DFT-r2SCAN predicts that an O atom (bonded to 3 In; 3.98 Å from the defect) at interstitial H (charge -1; as a hydroxyl; nearest metals In at 2.7 Å, In at 2.8 Å, In at 2.8 Å, Ga at 2.9 Å and Zn at 3.3 Å) in a-In–Ga–Zn–O with cation ratio In:Ga:Zn = 3:1:2 (remark: not checked against measurements; a learned potential made the glass; it may ionize in a larger cell; metals trap two of the electrons, and in HSE06 such forms are almost never as stable as charge +1; without the cell's charged background, about 0.2 eV higher per unit of positive charge; with the core hole its sign may differ) has an initial-state O 1s binding-energy shift (relative to its element's mean in the defect-free film) of -0.17 eV and an initial-state O 1s binding-energy shift (relative to the same atom without the defect) of -0.09 eV.
PBE0-D3(BJ) gives the gas-phase reaction MoO2Et2 → MoO2Et + Et a Mo-C distance to the leaving ligand in the reactant of 2.105 Å, a total Wiberg-Mayer bond order to the leaving ligand of 0.81, a relaxed force constant of the bond that breaks of 221 N/m, a Bader charge on the leaving ligand in the reactant of -0.32 e and an electronic dissociation energy to unrelaxed fragments of 325 kJ/mol.
BEEF-vdW on rescaled rev-vdW-DF2 geometries gives subsurface nitrogen occupying an interstitial position in Si-terminated tetragonal MoSi2(112) (1.2 × 10¹⁴ N atoms/cm², most stable position down to a depth of 2.15 Å) (remark: the same calculation in rev-vdW-DF2 missed its lab check on pure metals) an absorption energy (N taken from gaseous NH3 minus 3/2 H2, negative if exothermic) of 1.93 eV and an energy relative to N on the surface of 1.94 eV.
r²SCAN+rVV10 gives Hf(OMe)4 adsorbed on W(110), with half a layer of O in threefold hollows (2×1) (coverage 0.88 per nm², intact) a shortest bond from adsorbate Hf to surface O of 2.20 Å, a shortest bond from adsorbate O to surface W of 2.11 Å, a largest change in Hf-O bond length on adsorption of 0.261 Å and a largest change in C-O bond length on adsorption of 0.043 Å.
PBEsol ΔSCF on r²SCAN+rVV10 geometries predicts that an N atom (bonded to 2 C and Hf) of intact adsorbed Hf(NMe2)4 on bare β-Si3N4(0001) (coverage 0.67 per nm²) (remark: not checked against measurements; the surface is metastable, as it has a lower form; partly dissociated, with a bond stretched by over 18%) has a core-level N 1s binding-energy shift (relative to N bonded to 2 C and Hf in gaseous Hf(NMe2)4) of 0.46 eV.
LAK on r²SCAN geometries gives an In atom (bonded to 5 O; 3.55 Å from the defect) at an O vacancy holding two H (charge +2; as one H on metal and a hydroxyl; the missing O was bonded to 1 In, 1 Ga and 2 Zn; nearest metals Ga at 1.8 Å, In at 2.1 Å, Zn at 2.4 Å, Zn at 2.5 Å and In at 3.5 Å) in amorphous phase of InGaZnO4 (270 K/ps quench) (remark: such values missed their lab check, which had only other elements; a learned potential made the glass) a quadrupole coupling C_Q of ¹¹⁵In of 124 MHz.
LC-ωPBE gives a Si dangling bond (backed by three C) near the interface of SiO2 on the polar faces of 4H-SiC (0.8 Å into the 4H-SiC from interface 1, the Si face, (0001), of 4H-SiC against SiO2, total charge 0, reaction: Si• + HF → Si-F + H) (remark: one path at one site in one model; the released atom ends up bonded, not free; more than one step, with one saddle converged; not checked against measurements) an energy of the transition state relative to the neutral dangling bond alone and HF in the gas of 1.17 eV.
DFT-PBEsol gives S at the coincidence interface of Rh(111) with bcc Ta(110) (one solute atom per 0.75 nm², matched at 6:5 surface cells, rotated by 19.5°, Ta strained by -0.4% and -2.4%) (remark: not checked against measurements; an idealized interface, with no sites tried inside the Ta) a segregation energy from a substitutional site in bulk Rh (negative if bound) (most stable site) of -1.07 eV.
r²SCAN ΔSCF on r²SCAN+rVV10 geometries gives an Al atom (in C4H10Al; bonded to 2 C, and to Ge of the surface) of reacted AlEt3 (split into C4H10Al (on Ge) and C2H5 (on Si)) on bare Si0.5Ge0.5(100), with buckled dimers (p(2×2)) (coverage 0.82 per nm²) (remark: its lab check passed, but had no case like this; one random arrangement of the alloy; its calibration, in a metal, may not carry over; other products may be lower) a core-level Al 2p3/2 binding energy (from the vacuum level of the adsorbate-free surface, calibrated to one measured line) of 77.99 eV.
r²SCAN on r²SCAN+rVV10 geometries predicts that the reaction Si-O + NH3 → Si-NH2 + H-O of one molecule with one Si-O bond in amorphous SiO2 of ordinary density, built by bond switching (mean over 3 typical bonds) (remark: barely checked against measurements; the glass is a bond-switching model; probably about 0.2 eV too low, to judge by coupled cluster on molecules; at some sites the attacked bond doesn't fully break) has a transition-state energy (relative to the free gas and the empty glass) of 2.11 eV.
DFT-PBEsol gives the band of the bend of SiH bonded to three Si (6 modes per cell) at the reacting site before the step N-H* + HfCl4 → N-HfCl3* + HCl on Si(100)-(2×1), with one NH2 and one H on each dimer, and every NH2 on the same side of the row (1.2 nm² cell) a harmonic wavenumber (intensity-weighted mean) of 581 cm-1.
scalar-relativistic r²SCAN predicts that the K + Ir system (two neutral atoms in free space) (lowest electronic state found, interaction energy divided by the bare nuclear Coulomb repulsion) (remark: not checked against measurements) has a screening function (0.3 Å apart) of 0.120, a screening function (0.35 Å apart) of 0.0935, a screening function (0.4 Å apart) of 0.0737, a screening function (0.45 Å apart) of 0.0584, a screening function (0.5 Å apart) of 0.0468 and a screening function (0.6 Å apart) of 0.0312.
B2GP-PLYP-D3(BJ)//ωB97X-D3(BJ) gives the gas-phase dissociative ionization e⁻ + Mo(EtCp)(CO)(NO) → Mo(EtCp)(CO)⁺ + NO + 2 e⁻ (remark: not checked against measurements) a thermochemical threshold energy at 0 K of 10.22 eV.
CCSD(T)//ωB97X-D3(BJ) gives the gas-phase dissociative ionization e⁻ + GaMe(NMe2) → GaMe + NMe2⁺ + 2 e⁻ (remark: not checked against measurements; a ground state's spin is unsure; the ion is taken intact, though it has a lower isomer) a thermochemical threshold energy at 0 K of 10.56 eV.
HSE06 on r²SCAN+rVV10 geometries predicts that zinc blende GaN doped with 4.17% Sb on the cation sites (0 GPa, Ga46Sb2N48 quasirandom supercell, single configuration) (remark: not checked against measurements) has a highest filled level relative to the wurtzite phase's (aligned at the anions) of 0.61 eV and a lowest empty level relative to the wurtzite phase's (aligned at the anions) of -0.04 eV.
ωB97X-D3(BJ) gives the transition state of the gas-phase ligand exchange Rh(acac)3 + BH3 → RhH(acac)2 + BH2OC(CH3)(CHC(CH3)(O)) (singlet path, step 1 of 2; acac: acetylacetonate) a B-O distance (bond that the reaction forms) of 1.55 Å and a B-O Mayer bond order (bond that the reaction forms) of 0.62.
ωB97M-V/C-PCM//B3LYP-D4 with no outer waters and a literature proton hydration energy gives the proton dissociation step [AlCl(H2O)5]^2+ <=> [AlCl(OH)(H2O)4]^+ + H^+ in water (remark: the same calculation in ωB97M-V/SMD missed its lab check) a pKa at 25 °C of -5.8.
scalar-relativistic r²SCAN gives the Br + Os system (two neutral atoms in free space) (lowest electronic state found, interaction energy divided by the bare nuclear Coulomb repulsion) (remark: not checked against measurements; lacks spin-orbit coupling, which matters here) a screening function (1.1 Å apart) of 0.00383, a screening function (1.2 Å apart) of 0.00261, a screening function (1.3 Å apart) of 0.00176, a screening function (1.4 Å apart) of 0.00117, a screening function (1.5 Å apart) of 0.000749 and a screening function (1.6 Å apart) of 0.000436.
DFT-HSE06 predicts that wurtzite AlN with 4.17% Mg and 4.17% Ti on the cation sublattice (0 GPa, Al44Mg2Ti2N48 quasirandom supercell, single configuration) (remark: not checked against measurements) has a lattice constant a of 3.125 Å and a lattice constant c of 4.976 Å.
harmonic transition-state theory on rev-vdW-DF2 gives N loss from adsorbed MoN(PF3)2 to give Mo(PF3)2* and N* on β-Mo2N(001) with Mo/N termination (remark: this method missed its lab check on barriers) a log10 of the forward rate constant in s⁻¹ (200 °C) of 7.7, a log10 of the forward rate constant in s⁻¹ (300 °C) of 8.6, a log10 of the forward rate constant in s⁻¹ (400 °C) of 9.2 and a log10 of the backward rate constant in s⁻¹ (300 °C, per site at unit coverages) of 5.6.
r²SCAN+rVV10//PBE0-D3(BJ) predicts that the gas-phase reaction Hdmap → CH3CHCHN(CH3)CH3 + H2O (Hdmap: 1-dimethylamino-2-propanol) (remark: the same calculation in ωB97M-V missed its lab check on main-group barriers) has an activation enthalpy at 298 K (one step) of 258.9 kJ/mol.
LAK on r²SCAN geometries predicts that an O atom (bonded to 3 In; 3.32 Å from the defect) at an O vacancy holding one H (charge +1; as H on metal; the missing O was bonded to 3 In and 1 Ga; nearest metals Ga at 1.7 Å, In at 2.2 Å, In at 2.5 Å, Ga at 3.3 Å and In at 3.4 Å) in non-crystalline In-Ga oxide of metal composition In:Ga = 3:1 (remark: such values missed their lab check; a learned potential made the glass) has a quadrupole coupling C_Q of ¹⁷O of 5.32 MHz.
transition-state theory on rev-vdW-DF2//r²SCAN+rVV10 predicts that the reaction Ru(EtCp)2 → C14H17Ru* + H* (by C-H scission; Ru(EtCp)2 = bis(ethylcyclopentadienyl)ruthenium) at a full inhibitor layer of 1,3-dimethylimidazol-2-ylidene (bound by IMe → C5H7N2* + ½ H2; 3.4 per nm²) on Cu(111) (clean surface) (supercell area 1.48 nm², p_gas = 10 Pa) (remark: not checked against measurements; an unconfirmed saddle; assumes that the H is carried off; the inhibitors move aside, over an unknown barrier; with estimated vibrations) has a log10 of the net rate per site in s⁻¹, ignoring competing reactions (150 °C) of -23.0, a log10 of the net rate per site in s⁻¹, ignoring competing reactions (250 °C) of -18.7 and a log10 of the net rate per site in s⁻¹, ignoring competing reactions (350 °C) of -15.8.
r²SCAN+rVV10 on rescaled PBEsol geometries gives the close-packed step with a triangular microfacet (type B) between (111) terraces of CoSi2 (fluorite phase, stoichiometric monolayer step from vicinal (221), unreconstructed 10.8 Å terraces topped by an intact Si-Co-Si triple layer, PBEsol-preferred edge termination at the middle of the chemical potential range, its most undercoordinated atom Co with 6 neighbors) (remark: rough, as it depends on the slab's thickness; such dipoles came out smaller than the few measured ones) a step dipole moment per period (positive if it lowers the work function) of 0.185 D.
transition-state theory on rev-vdW-DF2//r²SCAN+rVV10 gives bis(ethylcyclopentadienyl)ruthenium adsorbed on a full inhibitor layer of butylphosphonic acid (bound by BuPO3H2 + OH* → PC4H10O3* + H2O; 4.5 per nm²), less one molecule per cell, on hydroxylated monoclinic ZrO2(-111), with 4.5 bridging OH per nm² (1.33 nm² cell, gas at 10 Pa) (remark: not checked against measurements; the reference layer relaxed to a lower form; with estimated vibrations) a log10 of the equilibrium fractional coverage by the intact molecule, ignoring reactions (250 °C) of -6.6.
DFT-HSE06 predicts that a gold-on-yttrium substitution (Au_Y) in cubic Y2O3 (Wyckoff 24d, CN = 6 (O), d_avg = 2.28 Å) has a distance from the Au atom to its nearest neighbour, O (charge +2) of 2.03 Å, a displacement of the Au atom from the lattice site (charge +2) of 0.08 Å, a distance from the Au atom to its nearest neighbour, O (charge +1) of 2.01 Å, a displacement of the Au atom from the lattice site (charge +1) of 0.12 Å, a distance from the Au atom to its nearest neighbour, O (charge 0) of 2.00 Å and a displacement of the Au atom from the lattice site (charge 0) of 0.22 Å.
r²SCAN+rVV10 predicts that EtCOOH adsorbed on 4H-SiC(0001), with one OH on each top Si atom (molecularly adsorbed at 1.02 per nm²) (remark: an idealized termination) has a net Bader charge on the adsorbate of -0.01 e and a vacuum level shift on adsorption of -0.18 eV.
r²SCAN+rVV10 gives the reaction Al(CH3)3(g) + H* → Al(CH3)2* + CH4(g) (exchange with a surface group; the molecule's C atom bonds to the surface group's H atom, and the rest of the molecule stays on the surface) at a surface N atom on H/AlN(000-1) (H-covered to 0.75 monolayer, 1.00 nm² periodic surface cell) (remark: not checked against measurements) an activation barrier (from the adsorbed state) of 1.35 eV, a transition-state energy (relative to the separated reactants) of -0.90 eV and a reverse barrier (from the adsorbed products) of 0.96 eV.
r²SCAN+rVV10 + harmonic transition-state theory on rescaled rev-vdW-DF2 geometries and vibrations predicts that H diffusion into the Al/Rh-terminated RhAl(110) surface (the most weakly bound atom of an adsorbed layer of 10.6 H atoms/nm² (8 per cell), with the others left on the surface, from its most stable site on the surface to that up to 2.15 Å deep, no tunneling) (remark: not checked against measurements; rough, as the saddle is mainly a motion of other atoms) has a log10 of the rate constant in s⁻¹ (200 °C) of -0.3, a log10 of the rate constant in s⁻¹ (300 °C) of 2.0 and a log10 of the rate constant in s⁻¹ (400 °C) of 3.7.
DFT-r2SCAN gives a rhodium-on-hafnium substitution (Rh_Hf) in HfZrO4 (space group Pc) (ordered phase of the alloy, minimum-energy defect configuration at each q) (remark: not checked against measurements) a relaxation volume (charge +1, Fermi level at the valence band top) of 0.6 Å³ and a relaxation volume (charge +1, Fermi level at the conduction band bottom) of 2.7 Å³.
DFT-r2SCAN gives the (100) facet of PbTe (space group Fm-3m) (16.3 Å slab model cleaved across an interlayer gap of 3.27 Å, relaxed with (1×1) periodicity, each face ending in Pb and Te, Pb atom 0.16 Å deeper than the atom nearest the vacuum) an outward displacement from the bulk site of -0.18 Å, a lateral displacement from the bulk site of 0.00 Å, a Bader charge of 0.76 e and a shortest Pb-Te distance of 3.075 Å.
LAK on r²SCAN geometries gives an O atom (bonded to 3 Ga; 2.62 Å from the defect) at interstitial H (charge -1; as a hydroxyl; nearest metals Ga at 2.4 Å, Ga at 2.5 Å, Ga at 2.5 Å, Ga at 2.6 Å and Ga at 2.7 Å) in amorphous Ga2O3 (remark: such values missed their lab check; a learned potential made the glass; metals trap two of the electrons, and in HSE06 such forms are almost never as stable as charge +1; includes a lasting rearrangement of the glass) a quadrupole coupling C_Q of ¹⁷O of 4.11 MHz.